r²SCAN run on FeNi5Pt in Imm2 finished: density of states within about 0.4 eV of the Fermi energy = 0.963 states/eV per atom, spin polarization P close to the Fermi level = -68.76 %, maximum site-projected spin moment = 3.070 Bohr magnetons
r²SCAN+SOC run on D022 NbPd3 in I4/mmm, Na substituting for Pd (site 1 of 2), 1 in 27 finished: density of states within about 0.4 eV of the Fermi energy = 0.493 states/eV per atom
HSE run on Mg2Rh in I4/mcm, Li substituting for Mg, 1 in 16 finished: density of states within about 0.4 eV of the Fermi energy = 0.274 states/eV per atom
BEEF-vdW run on LaNi2SbC in Cmcm finished: density of states within about 0.4 eV of the Fermi energy = 0.806 states/eV per atom
HSE run on GaSn2Bi in I-42d finished: density of states within about 0.4 eV of the Fermi energy = 0.076 states/eV per atom
optB86b-vdW run on Ta2WMoS8 in P3m1, Se substituting for S (site 6 of 8), 1 in 32 finished: density of states within about 0.4 eV of the Fermi energy = 0.331 states/eV per atom
DFT-LDA run on SnS in Amm2, Cl_S (4-fold site), substituted fraction x = 1/12 finished: density of states within about 0.4 eV of the Fermi energy = 0.164 states/eV per atom
r²SCAN run on AuAg15In4 in P4/mmm, Au_In^0 (site 1 of 2), 40-atom supercell finished: density of states within about 0.4 eV of the Fermi energy = 0.283 states/eV per atom
HSE run on Pd3In in Fmmm finished: density of states within about 0.4 eV of the Fermi energy = 0.286 states/eV per atom
SCAN+rVV10 run on BiInNi2O6 in R3, Mg_Bi, substituted fraction x = 1/4 finished: density of states within about 0.4 eV of the Fermi energy = 0.213 states/eV per atom, spin polarization P close to the Fermi level = 54.02 %, cell spin magnetic moment = 7.002 Bohr magnetons, maximum site-projected spin moment = 1.434 Bohr magnetons
OFR2 run on Ir6TeS3 in R3 finished: density of states within about 0.4 eV of the Fermi energy = 0.720 states/eV per atom
SCAN run on Mo2Sb3 in C2/m finished: density of states within about 0.4 eV of the Fermi energy = 0.461 states/eV per atom
DFT-LDA run on NiAuAgIn2 in P3m1, neutral Ag-on-Au antisite, 30-atom cell finished: density of states within about 0.4 eV of the Fermi energy = 0.488 states/eV per atom
r²SCAN run on ordered Ta1.6Nb0.4C in P-1, V_Ta^0 (site 2 of 4), 30-atom supercell finished: density of states within about 0.4 eV of the Fermi energy = 0.386 states/eV per atom
r²SCAN run on Sr6Ru3O14 in P3, Os substituting for Ru (site 2 of 3), 1 in 6 (remark: not the ground state; doubtful: two programs disagree under PBEsol) finished: density of states within about 0.4 eV of the Fermi energy = 0.192 states/eV per atom, spin polarization P close to the Fermi level = -93.48 %, cell spin magnetic moment = 12 Bohr magnetons, maximum site-projected spin moment = 1.751 Bohr magnetons
HISS run on ZrPdSb in Pnma, V_Pd^0, 24-atom supercell finished: density of states within about 0.4 eV of the Fermi energy = 0.358 states/eV per atom
GGA-PBEsol run on MnGa2SbO8 in Cmmm, Si_Ga, substituted fraction x = 1/4 finished: density of states within about 0.4 eV of the Fermi energy = 0.207 states/eV per atom, spin polarization P close to the Fermi level = 71.55 %, cell spin magnetic moment = 5.025 Bohr magnetons, maximum site-projected spin moment = 2.331 Bohr magnetons
r²SCAN run on Ca2Ag7Al3 in P2/m, Ca_Ag^0 (site 2 of 5), 24-atom supercell finished: density of states within about 0.4 eV of the Fermi energy = 0.370 states/eV per atom
optB86b-vdW run on kotulskite (PdTe) in P63/mmc, Bi_Pd, 6.25% Bi doping finished: density of states within about 0.4 eV of the Fermi energy = 0.539 states/eV per atom
MN12-SX run on Y2SiSe in P4/mmm, neutral Y vacancy (next to 2 Se and 4 Si), 32-atom cell finished: density of states within about 0.4 eV of the Fermi energy = 0.268 states/eV per atom
r²SCAN+SOC run on ScPd4As2 in P42/mnm, Pb_As, substituted fraction x = 1/8 finished: density of states within about 0.4 eV of the Fermi energy = 0.547 states/eV per atom
HSE run on Fe8Ga in I4/mmm, V_Fe^0 (8-fold site), 27-atom supercell finished: density of states within about 0.4 eV of the Fermi energy = 0.364 states/eV per atom, spin polarization P close to the Fermi level = -39.55 %, cell spin magnetic moment = 65.51 Bohr magnetons, maximum site-projected spin moment = 3.151 Bohr magnetons
r²SCAN run on Zr3Ta2AlC2 in P3m1, Ga_Al, substituted fraction x = 1/4 finished: density of states within about 0.4 eV of the Fermi energy = 0.593 states/eV per atom
r²SCAN run on ScMnFe2C in P4/mmm, B_C, substituted fraction x = 1/8 finished: density of states within about 0.4 eV of the Fermi energy = 0.717 states/eV per atom, spin polarization P close to the Fermi level = -36.83 %, cell spin magnetic moment = 36.67 Bohr magnetons, maximum site-projected spin moment = 3.229 Bohr magnetons
r²SCAN run on TaV2Ga in P4/mmm, Sn_Ga, 25% Sn doping finished: density of states within about 0.4 eV of the Fermi energy = 0.822 states/eV per atom
HSE run on A15 Nb3Ir finished: density of states within about 0.4 eV of the Fermi energy = 0.406 states/eV per atom
HSE run on NiAgS4 in P2/c, V_Ag^0, 24-atom supercell finished: density of states within about 0.4 eV of the Fermi energy = 0.432 states/eV per atom
r²SCAN run on Ru2InPb3 in Fmmm finished: density of states within about 0.4 eV of the Fermi energy = 0.789 states/eV per atom
BLYP run on TaNbW6 in P4/mmm finished: density of states within about 0.4 eV of the Fermi energy = 0.428 states/eV per atom
r²SCAN+rVV10 run on LaYSc6 in P-6m2, Zr_Sc (site 2 of 2), 8.33% Zr doping finished: density of states within about 0.4 eV of the Fermi energy = 1.546 states/eV per atom
GGA-PBEsol run on Ag5Cu3 in C2/m, Co_Cu (12-fold site), substituted fraction x = 1/9 (remark: doubtful) finished: density of states within about 0.4 eV of the Fermi energy = 0.372 states/eV per atom
r²SCAN+D3(BJ) run on Pt3Ag5 in R-3m finished: density of states within about 0.4 eV of the Fermi energy = 0.371 states/eV per atom